Simulation summary

| Crystal | Space group | System | Theory | Longest distance from Os to its first shell of neighbours [Å] | Strain normal to the (010) plane [%] |
|---|---|---|---|---|---|
| LaOsAl$_4$ | Pmma | +2.4% biaxial strain in the (010) plane | r²SCAN | 2.632 | -1.748 |